Simulation summary

Calculations on MnFeCoPd (space group Pmm2) (on the lattice of MnFeCoNi) with RPBE yield a density of states within about 0.4 eV of the Fermi energy of 1.067 states/eV per atom and a max. atomic spin moment ms of 2.309 Bohr magnetons.